Computed values

At the DFT (PBE) level, Cd3Hg2Zn2Te7 (R3m) ((0001) plane strained biaxially by +2.25%) shows a strain energy E_s of 6.698 meV atom⁻¹ and a direction-averaged in-plane stress σ_ip (positive for tension) of 1.419 GPa.
According to revPBE, zinc-blende GaN (F-43m) (+1% uniaxial strain along [111]) has a strain energy E_s of 1.176 meV atom⁻¹ and a σ_uniaxial (tensile > 0) of 3.212 GPa.
According to SevenNet-l3i5+D3(BJ) (machine-learned potential), Sr3HfTiO7 (I4mm) ((001) plane strained biaxially by +2.4%) has a strain energy E_s of 13.84 meV atom⁻¹ and a direction-averaged in-plane stress σ_ip (positive for tension) of 6.346 GPa.
According to DFT (PBE), SnSiO4 (P2) ((001) plane strained biaxially by -2%) has a strain energy E_s of 1.988 meV atom⁻¹ and a direction-averaged in-plane stress σ_ip (positive for tension) of -1.074 GPa.
According to EAM (force field), Co2Ni2CuPd (P3m1) (+2% strain along the [0001] axis, no transverse cell relaxation) has a strain energy E_s of 3.946 meV atom⁻¹ and a σ_uniaxial (tensile > 0) of 5.150 GPa.
At the CHGNet 0.3.0 (machine-learned potential) level, TaNb3AsP3 (Cm) ((001) plane strained biaxially by +3%) shows a strain energy E_s of 11.73 meV atom⁻¹ and a direction-averaged in-plane stress σ_ip (positive for tension) of 4.043 GPa.
At the PET-MAD-S 1.6 (machine-learned potential) level, CaMgSi (Pnma) ((001) plane strained biaxially by -0.75%) shows a strain energy E_s of 0.904 meV atom⁻¹ and a direction-averaged in-plane stress σ_ip (positive for tension) of -0.857 GPa.
According to DFT (PBEsol), MgZnHf2O6 (R3) (+0.5% biaxial strain in the (11-20) plane) has a strain energy E_s of 0.432 meV atom⁻¹ and a direction-averaged in-plane stress σ_ip (positive for tension) of 1.454 GPa.
At the Stillinger-Weber (force field) level, Cd4HgS2Te3 (Cm) ((100) plane strained biaxially by -1%) shows a strain energy E_s of 1.639 meV atom⁻¹ and a direction-averaged in-plane stress σ_ip (positive for tension) of -0.882 GPa.
At the MACE-MPA-0 (machine-learned potential) level, CoAl (R-3m) (+2% biaxial strain in the (0001) plane, other dimensions held) shows a strain energy E_s of 9.584 meV atom⁻¹ and a direction-averaged in-plane stress σ_ip (positive for tension) of 5.930 GPa.
According to DFT (PBEsol), B1 RbCl ((001) plane strained biaxially by +1.5%) has a strain energy E_s of 1.696 meV atom⁻¹ and a direction-averaged in-plane stress σ_ip (positive for tension) of 0.577 GPa.
According to rVV10, Pt3S4Se2 (P-3m1) (+3% biaxial strain in the (0001) plane, other dimensions held) (remark: doubtful) has a strain energy E_s of 24.39 meV atom⁻¹.
According to GFN1-xTB (tight binding), Ga3AlAs4 (P3m1) (under uniaxial strain of +2.4% in the [0001] direction) has a strain energy E_s of 4.349 meV atom⁻¹ and a σ_uniaxial (tensile > 0) of 2.445 GPa.
According to CHGNet 0.3.0+D3(BJ) (machine-learned potential), Cd2MnS3 (Imm2) (+2.25% strain along the [010] axis, no transverse cell relaxation) has a strain energy E_s of 2.070 meV atom⁻¹ and a σ_uniaxial (tensile > 0) of 1.349 GPa.
At the DFT (PBE) level, Sr2TiNbO6 (P4/mmm) ((001) plane strained biaxially by -3%) shows a strain energy E_s of 30.36 meV atom⁻¹ and a direction-averaged in-plane stress σ_ip (positive for tension) of -13.13 GPa.
According to MACE-MPA-0 (machine-learned potential), ScMn5Sn2C2 (I4/mmm) ((110) plane strained biaxially by +0.75%) has a strain energy E_s of 0.938 meV atom⁻¹ and a direction-averaged in-plane stress σ_ip (positive for tension) of 1.484 GPa.
At the MACE-MPA-0 (machine-learned potential) level, Sr2HfTiO6 (I4/m) ((110) plane strained biaxially by +3%) shows a strain energy E_s of 23.58 meV atom⁻¹ and a direction-averaged in-plane stress σ_ip (positive for tension) of 9.126 GPa.
At the DFT (PBE) level, zinc blende CdS ((001) plane strained biaxially by -2%) shows a strain energy E_s of 3.519 meV atom⁻¹ and a direction-averaged in-plane stress σ_ip (positive for tension) of -0.992 GPa.
At the GFN1-xTB (tight binding) level, Bi2TeSe (P3m1) (+1% biaxial strain in the (0001) plane) shows a strain energy E_s of 1.005 meV atom⁻¹ and a direction-averaged in-plane stress σ_ip (positive for tension) of 0.567 GPa.
At the GFN1-xTB (tight binding) level, Mo4S7Se (Pm) (under uniaxial strain of +2.25% in the [010] direction) (remark: doubtful: it relaxed to a cell whose proportions differ from the given one's by over 8%) shows a strain energy E_s of 3.641 meV atom⁻¹ and a σ_uniaxial (tensile > 0) of 2.768 GPa.
At the DFT (PBE) level, Hf3SnO8 (Pmm2) (+2% uniaxial strain along [100], other dimensions held) shows a strain energy E_s of 4.265 meV atom⁻¹ and a σ_uniaxial (tensile > 0) of 6.275 GPa.
According to GFN1-xTB (tight binding), NiCu7 (C2/m) (+2.4% biaxial strain in the (001) plane, other dimensions held) has a strain energy E_s of 8.447 meV atom⁻¹ and a direction-averaged in-plane stress σ_ip (positive for tension) of 3.327 GPa.
At the DFT (PBE) level, zinc blende GaAs (under uniaxial strain of +0.8% in the [110] direction) shows a strain energy E_s of 0.476 meV atom⁻¹ and a σ_uniaxial (tensile > 0) of 0.797 GPa.
At the DFT (LDA) level, GeSi7 (R3m) ((0001) plane strained biaxially by -2%) shows a strain energy E_s of 10.97 meV atom⁻¹ and a direction-averaged in-plane stress σ_ip (positive for tension) of -4.549 GPa.
According to Stillinger-Weber (force field), Cd2ZnS2Se (P3m1) ((0001) plane strained biaxially by +0.75%) has a strain energy E_s of 1.205 meV atom⁻¹ and a direction-averaged in-plane stress σ_ip (positive for tension) of 1.055 GPa.
According to DFT (PBE), ZrTi2GeO8 (P2) (+1.5% uniaxial strain along [010]) has a strain energy E_s of 1.265 meV atom⁻¹ and a σ_uniaxial (tensile > 0) of 2.264 GPa.
At the MACE-MPA-0 (machine-learned potential) level, TlGaSeTe (C2) ([100]–[010] shear strain: +1.12%) shows a strain energy E_s of 0.094 meV atom⁻¹ and a shearing stress (τ) of 0.085 GPa.
According to BLYP, Cd4ZnSeS4 (Cm) (+2.4% uniaxial strain along [010], other dimensions held) has a strain energy E_s of 3.708 meV atom⁻¹ and a σ_uniaxial (tensile > 0) of 1.837 GPa.
At the PET-OMAD-S (machine-learned potential) level, HfPd2 (I4/mmm) (+1.6% biaxial strain in the (001) plane) shows a strain energy E_s of 6.030 meV atom⁻¹ and a direction-averaged in-plane stress σ_ip (positive for tension) of 3.602 GPa.
At the DFT (r2SCAN) level, Ga6P5As (P3m1) (+6.75% shear strain between [0001] and [1-100]) shows a strain energy E_s of 13.21 meV atom⁻¹ and a shearing stress (τ) of 3.022 GPa.
According to rigid-ion Morse (force field), Sn3GeO8 (C2/m) ((010) plane strained biaxially by +4.5%) has a strain energy E_s of 55.10 meV atom⁻¹ and a direction-averaged in-plane stress σ_ip (positive for tension) of 15.80 GPa.
According to PET-MAD-S 1.6+D3(BJ) (machine-learned potential), ZrSi3O8 (Fmm2) (under uniaxial strain of -2% in the [001] direction) has a strain energy E_s of 1.447 meV atom⁻¹ and a σ_uniaxial (tensile > 0) of -1.130 GPa.